DFT results

compound; space group; system; functional; result
SrNiP (strontium nickel phosphide); #187; neutral point defect V_Ni; r²SCAN; net magnetic moment of the vacancy supercell relative to the pristine supercell 0.00 μ_B
AlSiP3; #62; -; HSE; calculated energy gap 0.86 eV
KLiTe2 (potassium lithium telluride); #62; -; r2SCAN+rVV10; magnetic moment 0.00 Bohr magnetons per atom
AcTiO3; Pm-3m; -; r²SCAN; "theoretical density 8.40 g/cc; E_compound − E_competing phases 5 meV per atom; E_coh 6.85 eV atom⁻¹; total density of states (TDOS) at EF 0.35 per eV per atom"